Calculated properties

kesterite Cu2ZnSiS4 (I-4), temperature: 300, bands: hse06, carriers: holes, doping: 19 by perturbation theory (r2SCAN) → high-frequency dielectric constant used as input to AMSET 6.8
Cl$_2$NbS$_2$ (#12), temperature: 300, bands: hse06, carriers: electrons, doping: 19 by perturbation theory (r2SCAN) → high-frequency dielectric constant used as input to AMSET 5.1